First-principles data

We ran r2SCAN+U on Ba₃PuO₆ (P2₁/c) and found that its ΔE_hull is 0.0 meV atom⁻¹ and its mass density is 6.84 g/cm^3. When Sc₂Pt₂Ge₃ (Cmcm) is calculated with r2SCAN, the average partial charge on scandium by Bader partitioning is 1.58 e, the average partial charge on platinum by Bader partitioning is -1.01 e and the average partial charge on germanium by Bader partitioning is -0.38 e. When LaMg₈Cu₄ (I4/mmm) is calculated with r2SCAN, the atomic volume is 19 Å3/atom. When C13H10ClNO (P-1) is calculated with r2SCAN+rVV10 shifted to the HSE06 gap, the long-wavelength refractive index is 1.85, the electronic dielectric constant is 3.41, the refractive index at 589 nm is 1.91, the long-wavelength Δn is 0.465, the optical birefringence at 589 nm is 0.545 and the Abbe coefficient is 17. We ran r2SCAN on Zr₂Ti₂In (I4/mmm) and found that its ħω_p is 3.71 eV, its rms band velocity at the Fermi level is 3.19 ×10⁵ m/s, its electrical resistivity times electron MFP is 13.1 ×10⁻¹⁶ Ω m², its minimum plasma energy ħω_p is 3.36 eV, its max. plasma freq. is 3.87 eV and its ρλ along the most favorable axis is 10.9 ×10⁻¹⁶ Ω m². When Cu₂Sn₃ (P6₃/mmc) is calculated with r2SCAN, the absorption cross section per unit volume of a small sphere in water from 400 to 700 nm is 10 μm²/μm³ and the absorption cross section per unit volume of a small sphere in water from 700 to 1350 nm is 2.1 μm²/μm³. When NiCu5 (C2/m) is calculated with r2SCAN, the product of resistivity and electron mean free path along the least favourable axis is 7.90 ×10⁻¹⁶ Ω m². We ran r2SCAN on Ca₁₁Si₉As₁₆ (P1) and found that its electron occupation of the 3p subshell per silicon atom is 2.5, its electron occupation of the 4s subshell per arsenic atom is 1.7, its normalized first moment of the occupied As 4s projected density of states about the VBM is -10.52 eV, its electron occupation of the 4p subshell per arsenic atom is 4.3 and its normalized first moment of the occupied As 4p projected density of states about the VBM is -2.38 eV.